We ran r2SCAN0 on ordered Mo0.5W0.5O3 (space group P4mm, no. 99) (remark: doubtful: it includes the strain energy of another functional's geometry) and found that its enthalpy of mixing ΔH_mix from the P4/nmm end members WO3 and MoO3 is 2.920 meV atom⁻¹.